Q: What does PBEsol give for KNa2Cl3 [Immm]?
A: The mh* (harmonic average over directions) is 1.436 m0, the modulus of rigidity (Hill average) is 12.29 GPa, the E_Hill is 31.16 GPa, the Poisson's ratio (Voigt–Reuss–Hill average) is 0.268 and the speed of sound (longitudinal, polycrystalline) is 4.268 km/s.

Q: What does WC give for the (001) surface of HfTa2Si6 [C222] (13.3 Å film)?
A: The electronic DOS in a window of about ±0.2 eV centered on the Fermi energy is 0.436 states/eV per atom.

Task: estimate the vdW-DF-cx result for a neutral O vacancy (next to 1 Ga and 2 Ge) in Ga2Al2GeO8 [C2/m] (26-atom cell, from the pure elements) (remark: doubtful: it includes the strain energy of another functional's geometry).
Answer: E_f 4.40 eV

Q: What does PBE give for the (001) surface of low cristobalite (silica) (slab thickness = 7.1 Å)?
A: The ionization potential (IP) is 8.09 eV.
Measurements on SiO2 (amorphous) find an ionisation energy of 9.4 eV.

Q: What does TPSS give for HfCaAs2 [R-3m] (biaxial ε∥ = -0.5% in (0001) ∥ {111}_cubic)?
A: The electronic DOS in a window of about ±0.4 eV centered on the Fermi energy is 0.167 states/eV per atom.

Task: estimate the PBE result for the (10-10) surface of Li2NaH3 [P-3m1] (slab thickness = 13.1 Å) (remark: doubtful: it includes the strain energy of another functional's geometry).
Answer: specific surface energy 0.62 J/m2

Task: estimate the revTPSS result for AlScN2 [P-4m2].
Answer: V/N 12.5 Å³/atom

Task: estimate the LDA result for a neutral Si-on-Ge antisite in SnGeSi6 [P-42m] (32-atom supercell, referenced to the pure elements) (remark: doubtful: it includes the strain energy of another functional's geometry).
Answer: E_f 0.04 eV

Q: What does PBEsol give for Ga2TeS [Pmn21]?
A: The V/N is 27.4 Å³/atom.

Q: What does r2SCAN give for the (001) surface of wulfenite (PbMoO4) [I41/a] (12.0 Å film)?
A: The ionization potential (IP) is 7.30 eV.

Q: What does PBE0@PBE give for the (11-20) surface of LaRbCl4 [R-3m] (slab thickness = 7.6 Å) (remark: doubtful)?
A: The calculated minimum vertical band gap is 8.381 eV.

Q: What does r2SCAN give for the (11-20) surface of Ga2In3P3As2 [R3m] (slab thickness = 8.2 Å)?
A: The calculated minimum vertical band gap is 1.670 eV.

Q: What does rSCAN give for the (110) surface of chalcopyrite copper gallium diselenide [I-42d] (slab thickness = 10.1 Å)?
A: The ionization potential (IP) is 5.41 eV.

Q: What does r2SCAN give for the (100) surface of Pb6S3SeTe2 [C2/m] (slab thickness = 13.2 Å) (remark: doubtful: it includes the strain energy of another functional's geometry)?
A: The specific surface energy is 0.30 J/m2.

Q: What does PET-MAD-S 1.6 (machine-learned potential) give for Hf3S4 [C2/m]?
A: The modulus of rigidity (Hill average) is 52.76 GPa and the E_Hill is 134.9 GPa.

Task: estimate the EAM (force field) result for the (100) surface of D022 TiAl3 [I4/mmm] (5.7 Å film).
Answer: specific surface energy 0.99 J/m2